Computed values

Q: What does HSEsol give for AgY₃Se₅ in Cm?
A: The calculated direct band gap is 2.37 eV, the theoretical density is 5.43 g/cm^3 and the energy above the convex hull of competing phases is 50 meV per atom.

Q: What does DFT-r2SCAN give for Mg₅Ca₄Li₃ in P-6m2?
A: The theoretical density is 1.48 g/cm^3, the energy above the convex hull of competing phases is -1 meV per atom, the cohesive energy is 1.90 eV/atom and the DOS at the Fermi level is 0.67 per eV per atom.

Q: What does DFT-PBE give for HoCrB4 in Cmmm?
A: The enthalpy of formation is -0.7 eV/atom.

Q: What does r2SCAN+rVV10 give for InP3 in R-3m?
A: The calculated band gap is 0.0 eV.

Task: estimate the DFT-r2SCAN result for ReO3-type MoO₃ in Pm-3m.
Answer: magnetic moment 0.0 μB/atom

Task: estimate the DFT-PBE result for Fe2Hf2Ta2O11 in P-1.
Answer: enthalpy of formation -2.6 eV/atom

Q: What does DFT-HSE06 give for Ra2AcSbO6 in P21?
A: The magnetic moment is 0.0 μB/atom.

Q: What does r2SCAN+U give for NiAlCrO4 in P21?
A: The enthalpy of formation is -2.4 eV/atom.

Task: estimate the r2SCANh result for W₂HfO₈ in C2/c.
Answer: enthalpy of formation -2.7 eV/atom

Q: What does DD-r2SCANH with spin-orbit coupling give for IrScS₃ in Pnma?
A: The calculated band gap is 1.4 eV.

Q: What does DFT-HSE06 give for Ag2BaZrS4 in I-42m?
A: The calculated direct band gap is 2.03 eV.

Q: What does DFT-r2SCAN give for BeIrLu in P6₃/mmc?
A: The theoretical density is 12.56 g/cm^3, the energy above the convex hull of competing phases is 28 meV per atom, the cohesive energy is 5.82 eV/atom and the DOS at the Fermi level is 0.49 per eV per atom.

Task: estimate the DFT-r2SCAN result for IrCaP in I4₁md.
Answer: theoretical density 7.62 g/cm^3, energy above the convex hull of competing phases 62 meV per atom, cohesive energy 5.27 eV/atom and DOS at the Fermi level 0.45 per eV per atom

Task: estimate the DFT-PBE result for HfNb2Sn in P42/mmc.
Answer: theoretical density 10.12 g/cm^3, cohesive energy 6.04 eV/atom and DOS at the Fermi level 1.48 per eV per atom

Task: estimate the DFT-HSE06 result for Eu2AlTaO6 in Fm-3m.
Answer: magnetic moment 1.4 μB/atom

In the lab, TiFeO3 (ilmenite, R-3) shows a formation enthalpy of -2.5523 eV/atom (298 K).
Q: What does r2SCAN+U give for TiFeO₃ in P-1?
A: The enthalpy of formation is -2.6 eV/atom.

Measurements on BiCl3 (Pna21) find a density of 4.75 g/cm³ (printed as specific gravity) and a cohesive energy of 951.2 kJ/mol (298.15 K, enthalpy of atomisation at 298 K).
Task: estimate the DFT-r2SCAN result for BiCl₃ in P2₁/c.
Answer: theoretical density 4.68 g/cm^3, energy above the convex hull of competing phases -282 meV per atom and cohesive energy 2.69 eV/atom

Q: What does DFT-r2SCAN give for Zr₂ScCS₂ in R-3m?
A: The enthalpy of formation is -1.7 eV/atom.

Q: What does DFT-r2SCAN give for NiEr₂Sb₂ in P4/nmm?
A: The theoretical density is 8.87 g/cm^3, the energy above the convex hull of competing phases is 86 meV per atom and the DOS at the Fermi level is 0.24 per eV per atom.

Task: estimate the a test of r2SCAN's magnetic order (no splitting calculated) result for CaPb2OsO6 in P21/c.
Answer: HSE06-calculated average altermagnetic (AM) splitting of opposite-spin bands 0.000 eV

Task: estimate the DFT-PBE result for CaRbH₃ in Pm-3m.
Answer: enthalpy of formation -0.4 eV/atom

Task: estimate the DFT-r2SCAN result for KTl in P-62m.
Answer: theoretical density 4.49 g/cm^3, energy above the convex hull of competing phases 40 meV per atom, cohesive energy 1.61 eV/atom and DOS at the Fermi level 0.41 per eV per atom

Task: estimate the DFT-r2SCAN result for NaRu2Ge2 in I4/mmm (remark: the magnetic order is undecided).
Answer: magnetic moment 0.0 μB/atom

Q: What does DFT-HSE06 give for Cs3Au3As2 in P63mc?
A: The calculated band gap is 1.6 eV.

Q: What does r2SCAN+rVV10 give for AuTlSe₂ in P4/mbm?
A: The theoretical density is 8.72 g/cm^3, the energy above the convex hull of competing phases is -16 meV per atom, the cohesive energy is 3.14 eV/atom and the DOS at the Fermi level is 0.06 per eV per atom.

Q: What does DFT-PBE give for NiBaO₃ in Pnma?
A: The enthalpy of formation is -1.7 eV/atom.

Task: estimate the DD-r2SCANH with spin-orbit coupling result for TaYSr₂O₆ in P2₁/c.
Answer: bandgap difference (lowest direct − fundamental, DD-r2SCANH) 0.04 eV

Task: estimate the PBE0 result for Li₂MgC₂O₆ in R-3.
Answer: calculated band gap 7.4 eV

Task: estimate the DFT-r2SCAN result for GaCa₆SiN₂ in Fm-3m.
Answer: theoretical density 2.72 g/cm^3 and cohesive energy 3.71 eV/atom

Q: What does DFT-r2SCAN give for TcMnF₆ in P2/c?
A: The max. AM spin splitting is 0.04 eV, the avg. altermagnetic splitting ΔE_avg is 0.010 eV and the stabilization energy of the best altermagnetic state over the best non-altermagnetic state is 6.2 meV per magnetic atom.

Q: What does DFT-HSE06 give for AlCaRbF₆ in F-43m?
A: The calculated direct band gap is 9.52 eV.

Task: estimate the r2SCAN+rVV10 result for K2PtC2 in P-3m1.
Answer: theoretical density 4.26 g/cm^3, energy above the convex hull of competing phases -35 meV per atom and cohesive energy 4.82 eV/atom